Simulation summary

According to r²SCAN+rVV10, a shorted capacitor of wurtzite Al0.67Sc0.33N (0001) between Ti-ended TiN(111) electrodes (8 cation planes thick, ordered alloy with zigzag chains of the rarer cation, rock-salt TiN strained to fit the film, single domain, with In in place of all the outermost cations at its top interface, at the bottom electrode) (remark: this method missed its lab check; the electrode is strained by up to 5.6%; an interface reacted; includes any change in the interface's bonding) has a change in the electron barrier on polarization switching (pointing away from the electrode minus toward it) of -1.18 eV and an effective screening length of -0.049 Å.
At the RPBE//rev-vdW-DF2 level, CH$_{3}$CHCH$_{2}$/Ir(100) (remark: the same calculation in rev-vdW-DF2 missed its lab check) shows an adsorption energy (negative if bound) of -0.69 eV and a formation energy (against CH4(g) and H2(g)) of 2.34 eV.
At the r²SCAN on r²SCAN+rVV10 geometries level, the reaction Si-C + CH3OH → Si-OCH3 + H-C of one molecule with one Si-C bond in amorphous SiOC (9 at.% C, no H, modeled as Si$_{42}$C$_{10}$O$_{64}$) (at a representative 1.92 Å Si–C bond, with the attacked Si coordinated by 2 O and 2 C, and the leaving C by 4 Si at 100°, 110° and 113° to that bond) (remark: the same calculation in r2SCAN+rVV10 missed its lab check on reaction energies; the glass is a bond-switching model) shows a reaction energy (from the free gas and the empty glass, negative if favourable) of 2.18 eV.
At the rev-vdW-DF2//r²SCAN+rVV10 level, the etch step HCl(g) → Cl (on 1 Zr) + H (on 1 O), with the surface's Zr-F, Zr-F and Zr-F formed, and F-Zr, Zr-F and Zr-F parted (HCl splitting its H-Cl bond, starting over Zr and O) on fluorinated monoclinic ZrO2(-111), with 18.0 F per nm² (1.33 nm² cell) (remark: not checked against measurements; a higher saddle may lie on the way; the saddle covers only a later part of the step; the surface is metastable, as it has a lower form) shows an activation barrier (from the adsorbed state) of 0.98 eV, a transition-state energy (relative to the separated reactants) of 0.68 eV and an overall barrier (largest rise from any state to a later one) of 0.98 eV.
At the r²SCAN level, an N vacancy with added H near the interface of Al2O3 on Al0.25Ga0.75N(0001) (1.5 Å into the Al0.25Ga0.75N from interface 1, the Ga face, (0001), of Al0.25Ga0.75N against Al2O3) (remark: one site in one model; a metastable level in HSE06; the passivant doesn't stay bonded at the defect; includes a wider rearrangement of the stack; its depth differs with its charge; the same calculation in HSE06 missed its lab check) shows a transition level above valence band of Al0.25Ga0.75N (+4/+3) of 2.24 eV, a transition level above valence band of Al0.25Ga0.75N (+3/+2) of 0.87 eV and a transition level above valence band of Al0.25Ga0.75N (+2/+1) of 2.53 eV.
According to r²SCAN+rVV10, the band of the C-H stretch of CH bonded to Al and two C (mixed with the C-H stretch of CH bonded to two C; one mode per cell) at the reacting site after the step RuCp2 → Ru(C5H5)* + C5H5* on bare Al(111) surface (A$_{cell}$ = 1.1 nm²) (remark: such values missed their lab check in r2SCAN+rVV10; the product may have lower forms) has a harmonic wavenumber of 3161 cm-1, an anharmonic wavenumber (Morse estimate) of 3034 cm-1 and a harmonic wavenumber with D in place of H of 2330 cm-1.
At the r²SCAN+rVV10 level, the etch step (*Si)(*SiH)2SiH + H2O(g) + H2O(g) → (*SiH)2SiH(OH) + *SiH + H2O(g) (H2O breaking the Si-Si back bond, with a second H2O as the proton's relay) on Si(110) surface with each topmost Si atom bonded to one H atom (1.25 nm² slab model) (remark: the saddle covers only a later part of the step) shows a change in the cell's outward dipole (at the transition state, from the surface before the step) of 0.67 e Å.
At the r²SCAN level, diffusion of interstitial Nb in Ta$_{4}$N$_{5}$ (I4/m, #87) shows a Bader charge of Nb (at the transition state) of 1.65 e, a magnetic moment of Nb (at the transition state) of 0 μB, a relaxation volume (at the transition state) of 17.1 Å³, a shortest Nb-N distance (at the transition state) of 2.02 Å and a shortest Nb-Ta distance (at the transition state) of 2.62 Å.
At the r²SCAN+rVV10 level, Hf$_{0.5}$Zr$_{0.5}$O$_{2}$ (polar orthorhombic Pca2₁) doped with Al on 6.25% of the cation sublattice and charge-balanced by vacancies on 1.56% of O sites (biaxially strained (+1%) (001) film, single Hf$_{15}$Zr$_{15}$Al$_{2}$O$_{63}$ SQS, coherent polarization reversal through the tetragonal structure) (remark: not checked against measurements; the tetragonal structure is distorted) shows a switching barrier of 42.2 meV per formula unit, an energy of the reversed state relative to the start, with the dopants left in place of 35.0 meV per formula unit and a spontaneous polarization (half the charge switched along c) of 39.4 μC/cm².
According to r²SCAN+rVV10, Ce-doped monoclinic ZrO$_{2}$ (P21/c, 12.5% of cation sites) with the dopants successively filling adjacent cation planes perpendicular to the a axis of the polar phase (fully relaxed Zr$_{28}$Ce$_{4}$O$_{64}$ supercell) (remark: not checked against measurements) has a Hill bulk modulus of 150 GPa and a Hill shear modulus of 86 GPa.
According to HSE06 on r²SCAN geometries, an O atom (bonded to 3 Ga at 1.83 to 1.92 Å) in In-Ga-O in the amorphous phase (In:Ga at. ratio 1:2) (defect-free, melt-quenched sample 5) (remark: such values missed their lab check; a learned potential made the glass) has a quadrupole coupling C_Q of ¹⁷O of 5.09 MHz.
According to r²SCAN with HSE06 band edges, C on Sb's site in Al8SbAs7 (F-43m) (an ordered alloy, in the growth that favours it most, with chemical potentials relative to the elements of 0 eV for C and -0.16 eV for Sb) (remark: not checked against measurements) has a formation energy with Fermi level at valence band top (charge -1) of 1.43 eV and a formation energy with Fermi level in mid gap of 0.60 eV.
At the RPBE on r²SCAN+rVV10 geometries level, a shorted capacitor of polar (Pca21) Hf0.5Zr0.5O2 (001) between W(110) electrodes (8 cation planes thick, ordered alloy, bcc W strained to fit the film, abrupt single-domain model, polarization counted from cubic fluorite, with Mg in place of all the outermost cations and 1 O removed for each outermost cation at its top interface) (remark: not checked against measurements) shows a difference between the polarities in the two interfaces' mean electron barrier (polarized up minus down) of -0.29 eV and an energy difference between the polarities (polarized up minus down) of -0.10 J/m².
According to r²SCAN molecular dynamics, one impact of a neutral 50 eV Ar atom on monolayer of WSe2 (incident along the normal, on a line that passes 1.12 Å from Se at the top and 1.16 Å from W 1.7 Å below the top, slab at 0 K, depths below the host's highest atom, negative above it) (remark: one trajectory, not a mean) has a kinetic energy of the slab (at 0.8 fs) of 0.00 eV, a kinetic energy of the slab (at 5 fs) of 0.00 eV, a kinetic energy of the slab (at 9.2 fs) of 0.00 eV, a kinetic energy of the slab (at 13.5 fs) of 0.05 eV, a kinetic energy of the slab (at 18.1 fs) of 0.95 eV and a kinetic energy of the slab (at 20.2 fs) of 2.63 eV.
At the HSE06 level, O vacancy in the vicinity of the a-SiO$_{2}$/a-Y$_{2}$O$_{3}$ interface (site in the amorphous Y$_{2}$O$_{3}$ film, 2.7 Å off interface 1, CN = 4 (Y)) (remark: one site in one model; shallow levels aren't counted; the defect moves or rebonds away from this site; a lower structure may be missing) shows a stable charge with the Fermi level at the VBM of amorphous Y2O3 of 2 e and a stable charge with the Fermi level at the CBM of amorphous Y2O3 of -2 e.
According to HSE06 ΔSCF on r²SCAN+rVV10 geometries, a surface Zn atom (bonded to 3 O, and to S of the adsorbate; 1.2 Å below the adsorbate-free surface's top heavy atom) beside the adsorbed product of the step OH* + H2S → SH* + H2O on (0001)-oriented wurtzite-phase ZnO, surface-hydroxylated to 5.6 bridging OH groups/nm² (at a coverage of 0.92/nm²) (remark: its lab check passed, but had no case like this; the slab has an unscreened polarization field; the slab's own field lowers the top's lines by roughly 0.2 eV against the substrate's; its calibration, in a metal, may not carry over; the product may have lower forms) has a core-level Zn 2p3/2 binding energy (from the vacuum level of the adsorbate-free surface, calibrated to one measured line) of 1023.93 eV.
At the HISS level, an H-occupied O vacancy in amorphous In-Sn oxide with In:Sn = 5:1 (site-averaged) (remark: a learned potential made the glass; not checked against measurements; in r2SCAN it would probably ionise first at most sites) shows a lowest single-hop barrier (charge +1, H moves among the metals) of 1.61 eV.
At the r²SCAN+rVV10 level, the reaction O-H* + TiCl4 → O-TiCl3* + HCl (first ligand exchange) on monoclinic HfO$_{2}$(001) hydroxylated to 7.6 bridging OH/nm² (lateral cell size 1.06 nm²) shows a length of the new Ti-O bond in the product of 1.81 Å.
According to r²SCAN with a full core hole, an O atom (neighbours Zn at 1.97 Å (which has 4 O), Zn at 1.98 Å (4 O), Zn at 2.00 Å (4 O), Zn at 2.02 Å (4 O)) in In-Zn-O in the amorphous phase (In:Zn at. ratio 1:2) (undefected host, quenched structure no. 1, broadening width 1 eV, energies corrected to reproduce the experimental peak in ZnO) (remark: such values missed their lab check; a learned potential made the glass) has an onset of the O K-edge absorption (where the cross-section reaches 0.25 Mb) of 532.26 eV, a centroid of the O K-edge absorption (over 528 to 548 eV) of 538.26 eV, a peak energy of the O K-edge absorption (1st of 3 peaks) of 534.3 eV, a peak energy of the O K-edge absorption (2nd of 3 peaks) of 536.9 eV and a peak energy of the O K-edge absorption (3rd of 3 peaks) of 545.9 eV.
According to DD-r²SCAN, a complex of a N self-interstitial and an In-for-Ga substitution (N$_{i}$–In$_{Ga}$) in gallium nitride (GaN) (spin-polarized, total moment 1 μB at charge state +2 and 2 μB at charge state +1) (remark: the pair isn't bound at some charges) has a mass-weighted displacement ΔQ between the charge states (+2/+1) of 2.28 amu^½ Å and a largest displacement of an atom between the charge states (+2/+1) of 0.16 Å.
At the HSE06 on r²SCAN geometries level, a Ga atom (bonded to 4 O; 3.99 Å from the defect) at an O vacancy (charge +2; the missing O was bonded to 3 In and 1 Zn; nearest metals Zn at 2.1 Å, In at 2.2 Å, In at 2.4 Å, In at 2.6 Å and In at 3.5 Å) in amorphous indium gallium zinc oxide with an atomic ratio of In:Ga:Zn = 2:1:3 (remark: such values missed their lab check; a learned potential made the glass; includes a lasting rearrangement of the glass) shows a quadrupole coupling C_Q of ⁷¹Ga of 28.2 MHz.
According to B3LYP-D4/C-PCM with 12 explicit outer waters, the [Ca(C$_{6}$H$_{5}$O$_{7}$)(OH)(H$_{2}$O)$_{3}$]²⁻ dianion in the aqueous phase (capped trigonal prismatic, singlet, ligand bound by 1 alcohol OH and 2 carboxyl O, protonated at coordinated alcohol O; ligand, in any protonation state: citrate) has a mean bond length from Ca to the ligand's alcohol OH of 2.397 Å, a mean bond length from Ca to the ligand's carboxyl O of 2.439 Å, a mean bond length from Ca to hydroxide of 2.309 Å, a mean bond length from Ca to water of 2.480 Å, a number of hydrogen bonds donated to the outer waters of 6 and a number of hydrogen bonds accepted from the outer waters of 10.
At the HSE06 on r²SCAN geometries level, a Ga atom (bonded to 4 O at 1.79 to 1.87 Å) in amorphous indium gallium zinc oxide with an atomic ratio of In:Ga:Zn = 3:1:1 (defect-free, melt-quenched sample 8) (remark: such values missed their lab check; a learned potential made the glass) shows a quadrupole coupling C_Q of ⁷¹Ga of 13.3 MHz.
At the harmonic transition-state theory on optB88-vdW//rev-vdW-DF2 level, CH$_{3}$CCH* → CH$_{2}$CCH* + H*, Al/Cu-terminated η2-CuAl(001), axes b < c < a (remark: the same calculation in rev-vdW-DF2 missed its lab check on barriers; the barrier may be too low, as DFT didn't follow the whole path) shows a log10 of the forward rate constant in s⁻¹ (200 °C) of 1.4, a log10 of the forward rate constant in s⁻¹ (300 °C) of 3.4, a log10 of the forward rate constant in s⁻¹ (400 °C) of 4.7, a log10 of the backward rate constant in s⁻¹ (300 °C, per site at unit coverages) of 5.2 and a log10 of the reaction probability per collision from the gas (300 °C) of 0.0.